Compound  Symmetry  Case  observed  Theory  Remark  Enthalpy of formation [eV per atom]
HfSTe  P63mc  -  -  PBE+D3(BJ)  -  -1.09
rhombohedral ScYAg₆  R-3m  -  -  PBEsol  -  -0.21
monoclinic Mg₂Sn₂HfO₈  C2/m  -  -  MACE-MPA-0 (machine-learned potential)  -  -2.46
Ho3Ni6Ga2  Im-3m  -  -  PBE  -  -0.56
monoclinic ordered Ge₁.₅Si₁.₅N₄  C2  -  -  LDA  doubtful: it includes the strain energy of another functional's geometry  -0.85
hexagonal CrCuAs  P-62m  -  -  LDA  not the ground state; doubtful: it includes the strain energy of another functional's geometry  0.26
CsLaSn2S6  P4/mmm  -  -  PBEsol  -  -0.92
NaAgO  I4/mmm  started as I4/mmm  -  SevenNet-l3i5 (machine-learned potential)  -  -0.82
orthorhombic KLaTi₂O₆  Amm2  -  -  PBEsol  -  -3.19
SnCdSeTe  -  nanosheet  -  rev-vdW-DF2  -  -0.26
trigonal Sn₂GePb  P3m1  -  -  PET-MAD-S 1.6 (machine-learned potential)  -  0.12
rhombohedral GaAlO₃  R3  -  -  SevenNet-l3i5 (machine-learned potential)  -  -2.35
orthorhombic LiSi₂C₄  Amm2  -  -  PBE  -  0.40
rhombohedral Mo₃TaCo₁₂  R-3m  -  -  PBE  doubtful: it includes the strain energy of another functional's geometry  -0.01
orthorhombic CoNiF₄  Cmmm  -  -  PBEsol  doubtful: it includes the strain energy of another functional's geometry  -1.61
ordered SnSe₁.₅S₀.₅  -  nanosheet  -  LDA  -  -0.31
Tl2CrI6O18  R-3  -  -  PBE+U  -  -1.00
InSbS3  R3m  -  -  PET-OMAD-S+D3(BJ) (machine-learned potential)  -  -0.55
orthorhombic ordered Ta₀.₅Nb₀.₅Bi  Imm2  -  -  LDA  -  0.35
monoclinic TaNbMoSi₆  P2  -  -  PBE  -  -0.49
hexagonal LiInPCl  P-6m2  -  -  RPBE  doubtful: it includes the strain energy of another functional's geometry  -0.37
BN  -  sheet  -  PBEsol+D3(BJ)  -  -1.46
HfWTi2O8  Pmmm  -  -  PBE  -  -2.81
tetragonal CdSnSe₂  P4mm  -  -  rVV10  -  -0.25
NiAs-type MoN  P6₃/mmc  -  MoN (phase not stated): formation enthalpy = -70 kJ/mol  PBE  -  -0.15
cubic Ag₂SeBr₆  Fm-3m  -  -  PET-OMAD-S (machine-learned potential)  -  -0.07
monoclinic TiSiO₄  C2  -  -  PBEsol  -  -2.92
tetragonal SrCdOsO₄  I4mm  -  -  PBE  doubtful: it includes the strain energy of another functional's geometry  -1.50
orthorhombic MgPb₂S₂Se  Imm2  -  -  MACE-MPA-0 (machine-learned potential)  -  -0.76
cubic Cs₂LiLaF₆  Fm-3m  -  -  BLYP  -  -3.56
Na2Al2SiGe  P4mm  -  -  PET-OMat-S (machine-learned potential)  -  -0.15
CaDy2Cr2O7  I4/mmm  -  -  PBE+U  -  -3.13